First-principles data

Crystal  Case  Functional  Remark  Change in the ferromagnetic slab's spin moment on coating [μB per molecule]
clean Co(0001)  ordered monolayer of the phosphonic acid C11H25O3P (R-PO(OH)2 → RPO3H* + ½ H2, R = undecyl), surface density 3.81 molecules per nm², 1 in each cell  optB88-vdW on rev-vdW-DF2 geometries  not checked against measurements; uncertain by about 0.2 μB  0.0